Calculated properties

At the r2SCAN+rVV10 level, a C atom (in C2H6Ga; bonded to 3 H and Ga; one of 2 alike) of reacted GaMe3 (split into C2H6Ga (on O) and CH3 (on Si)) on dehydrated amorphous SiO2 with strained, exposed Si sites and 1.4 free OH/nm² (surface concentration Γ = 0.69 nm⁻²) (remark: one small patch, and a learned potential made the glass; the surface is metastable, as it has a lower form; other products may be lower) shows a d_C-H of 1.09 Å, a d_C-Ga of 1.93 Å and a height relative to the topmost heavy atom of the surface before adsorption of 0.4 Å. According to r2SCAN+rVV10, a C atom (bonded to H and 2 N; C-N 1.33 to 1.35 Å) of intact adsorbed 1,2,4-triazole on bare, unpassivated (100) TiN (surface concentration Γ = 0.86 nm⁻²) has a d_C-H of 1.08 Å and a height relative to the topmost heavy atom of the surface before adsorption of 3.2 Å. According to r2SCAN+rVV10, a C atom (in CH3; bonded to 3 H, and to Ir of the surface) of reacted ZnMe2 (split into CH3Zn (on Ir) and CH3 (on Ir)) on Ir(111) slab with a p(2×2) array of O adatoms in threefold fcc positions (¼ monolayer) (surface concentration Γ = 0.98 nm⁻²) (remark: other products may be lower) has a d_C-H of 1.09 Å, an adsorbate–surface C–Ir bond length of 2.11 Å and a height relative to the topmost heavy atom of the surface before adsorption of 1.0 Å. At the r2SCAN+rVV10 level, a C atom (bonded to 2 H, O and C) of intact adsorbed EtOH on clean Mo(110) (surface concentration Γ = 0.89 nm⁻²) shows a d_C-H of 1.09 Å, a d_C-O of 1.47 Å, a C-C bond distance of 1.50 Å and a height relative to the topmost heavy atom of the surface before adsorption of 3.1 Å. According to r2SCAN+rVV10, a C atom (in C11H13Hf; bonded to H, 2 C and Hf; one of 10 alike) of the adsorbed product of the step O-H* + HfCp2Me2 → O-Hf(C5H5)2Me* + CH4 on hydroxylated monoclinic HfO2(-111), with 2.3 terminal OH and 2.3 bridging OH per nm² (coverage 0.76 per nm²) (remark: the product may have lower forms) has a d_C-H of 1.08 Å, a C-C bond distance of 1.41 Å, a d_C-Hf of 2.55 Å and a height relative to the topmost heavy atom of the surface before adsorption of 2.6 Å. According to r2SCAN+rVV10, a C atom (bonded to 3 H and N) of intact adsorbed MeNH2 on clean Cu(111) (surface concentration Γ = 1.14 nm⁻²) has a d_C-H of 1.09 Å, a d_C-N of 1.48 Å and a height relative to the topmost heavy atom of the surface before adsorption of 3.0 Å. At the r2SCAN+rVV10 level, a C atom (in CH3; bonded to 3 H, and to Si of the surface) of reacted AlMe2Cl (split into CH3AlCl2 (with Cl from the slab, with no bond to the surface) and CH3 (on Si)) on 2×1-reconstructed Si(100) slab with both atoms of every dimer singly Cl-terminated (surface concentration Γ = 0.85 nm⁻²) (remark: other products may be lower) shows a d_C-H of 1.09 Å, an adsorbate–surface C–Si bond length of 1.89 Å and a height relative to the topmost heavy atom of the surface before adsorption of -0.1 Å. According to r2SCAN+rVV10, a C atom (bonded to 2 H and 2 F) of intact adsorbed CH2F2 on am-Al2O3 with a surface OH concentration of 7.2 per nm² (surface concentration Γ = 0.90 nm⁻²) (remark: one small patch, and a learned potential made the glass; the surface is metastable, as it has a lower form) has a d_C-H of 1.09 Å, a shortest C–F bond length of 1.35 Å, a longest C–F bond of 1.41 Å and a height relative to the topmost heavy atom of the surface before adsorption of 0.9 Å. According to r2SCAN+rVV10, a C atom (in C9H24NO3Si, which has no bond to the surface; bonded to 2 H, N and C) of reacted (3-aminopropyl)triethoxysilane (turned into C9H24NO3Si (with H from the slab, with no bond to the surface)) on H-covered Ru(0001) (θ = 1 ML, fcc sites) (surface concentration Γ = 0.63 nm⁻²) (remark: other products may be lower) has a d_C-H of 1.09 Å, a d_C-N of 1.49 Å, a C-C bond distance of 1.52 Å and a height relative to the topmost heavy atom of the surface before adsorption of 4.3 Å. According to r2SCAN+rVV10, a C atom (bonded to H, N and 2 C; one of 2 alike) of intact adsorbed SiH3(NiPr2) on bare non-crystalline InGaZnO4 (surface concentration Γ = 0.86 nm⁻²) (remark: one small patch, and a learned potential made the glass; partly dissociated, with a bond stretched by over 18%; at best metastable, as a reacted form is lower; a bond of the surface opens) has a d_C-H of 1.10 Å, a d_C-N of 1.51 Å, a C-C bond distance of 1.53 Å and a height relative to the topmost heavy atom of the surface before adsorption of 1.8 Å. At the r2SCAN+rVV10 level, a C atom (bonded to H and 2 C, and to 2 Ru and Al of the surface; one of 3 alike) of intact adsorbed NiCp2 on bare, unpassivated (110) RuAl (surface concentration Γ = 1.00 nm⁻²) (remark: partly dissociated, with a bond stretched by over 18%) shows a d_C-H of 1.18 Å, a shortest C–C bond of 1.47 Å, a maximum bond distance r_max(C–C) of 1.48 Å, a closest C–Ru contact distance to the surface of 2.26 Å, a longest adsorbate–surface C–Ru bond of 2.46 Å and an adsorbate–surface C–Al bond length of 2.35 Å. At the r2SCAN+rVV10 level, a C atom (in C3H8Si; bonded to 3 H and Si; one of 2 alike) of reacted SiMe3Cl (split into C3H8Si (on N and Si), H (on N) and Cl (on Si)) on beta-Si3N4 (0001) (clean surface) (surface concentration Γ = 0.67 nm⁻²) (remark: the surface is metastable, as it has a lower form; other products may be lower) shows a d_C-H of 1.09 Å, a d_C-Si of 1.87 Å and a height relative to the topmost heavy atom of the surface before adsorption of 3.0 Å.